First-principles data

RPBE predicts that diffusion of C along the Σ9 (221)[1-10] symmetric tilt grain boundary of fcc Rh (remark: the same calculation in r2SCAN missed its lab check) has a segregation energy from its most stable site in bulk Rh (negative if bound) of -0.49 eV.